crystal  space group  system  theory  remark  result
Mg on In's site with added H near the interface of amorphous HfO2 on amorphous In2O3  -  3.0 Å into the amorphous In2O3 from interface 1  r²SCAN  one site in one model; not checked against measurements  energy gain on capture of a free H atom (positive if bound) without change of the charge state 0 5.25 eV; binding energy with respect to atomic H (positive = exothermic binding) at EF = EC of amorphous In2O3 4.39 eV
monoclinic HfO2  P2_1/c  Ti_{i} defect, charge +1, spin 1/2, about Ci symmetry, nucleus: Hf with 7 O at 2.03 to 2.24 Å, 3.3 Å from the atom with the most spin, mean of 2 alike  HSE06  -  Voronoi spin population of the atom 0.001 electrons; d-projected spin magnetization within the atom's PAW sphere 0.001 electrons
one H atom captured in an O vacancy in a-InGaZnO_x (In:Ga:Zn = 1:2:1)  -  mean over 3 sites with 1 In + 2 Ga + 1 Zn around the site  HSE06  a learned potential made the glass; not checked against measurements; in r2SCAN it would probably ionise first at some sites  easiest single-hop barrier for conversion of metal-bound hydrogen to hydroxyl, charge state +1 1.34 eV
gas-phase protolysis Ru(C2H5)Cp(CO)2 + N2H4 → Ru(NH2NH)(C2H5)(CO)2 + CpH  -  -  r2SCAN-D4//ωB97X-D3(BJ)  the same calculation in ωB97M-V missed its lab check on transition metals' reaction enthalpies  enthalpy of reaction at 298 K 115.6 kJ/mol